First-principles data

RuAuGe2 (Pmn21, #31) by DFT (PBEsol) -> atomic volume 16.2 Å^3/atom
ScInO3 (P63/mmc, #194), (10-10)-plane biaxial strain: +3% by CHGNet 0.3.0 (machine-learned potential) -> atomic volume 13.6 Å^3/atom
ordered W0.75Mo0.25O3 (P4/mmm, #123), (001)-plane biaxial strain: -0.5% by SevenNet-0 (machine-learned potential) -> atomic volume 14.2 Å^3/atom
ZrAg5Sn2 (Pmm2, #25) by DFT (PBEsol) -> atomic volume 18.8 Å^3/atom